DFT results

B2 PtAl (Pm3̄m); PBEsol; lattice parameter along the a axis 3.060 Å; D_calc 12.87 g cm⁻³; mean NN distance 2.650 Å [measured: PtAl (P213): density 12.8 g/cm³ (X-ray)]